First-principles data

DFT-PBEsol gives cubic PrPd2In [Fm-3m] (constrained to the PrAg2In lattice) an electronic DOS in a window of about ±0.2 eV centered on the Fermi energy of 2.579 states/eV per atom, a mean Fermi velocity ⟨v_F⟩ of 1.443 10⁵ m/s, a spin polarization near E_F of 76.37 % and a max. atomic spin moment m_s of 1.943 μB.
MGGAC gives tetragonal Ru2Co2Ni [I4mm] an electronic DOS in a window of about ±0.2 eV centered on the Fermi energy of 1.065 states/eV per atom, a spin polarization near E_F of -19.44 % and a max. atomic spin moment m_s of 1.938 μB.